compound & case & theory & height of the Si atom above its initial position at 6.16 fs [angstrom] & height of the Si atom above its initial position at 13.05 fs [angstrom] & height of the Si atom above its initial position at 19.52 fs [angstrom] & height of the Si atom above its initial position at 27.62 fs [angstrom] & height of the Si atom above its initial position at 36.2 fs [angstrom] & height of the Si atom above its initial position at 45.46 fs [angstrom] \\
\hline
Si0.5Ge0.5(100)-(2×1), with one H on each dimer atom & recoil ejection of Si from the surface, kick along the outward normal to the Si atom, which has 3 Si-Ge and 1 Si-Si bonds to the surface and lies 2.69 Å below the highest atom, 1.22 nm² cell at 0 K, one trajectory after a recoil of 11.6 eV & r²SCAN molecular dynamics & 0.54 & 1.07 & 1.51 & 2.02 & 2.53 & 3.04 \\